Computed values

Formula & Space group & Functional & Average distance between Sr and its 2 nearest neighbours [angstrom] \\
\hline
ordered Sr$_{0.5}$Ca$_{1.5}$RhAgN & Fmmm & r²SCAN & 2.655 \\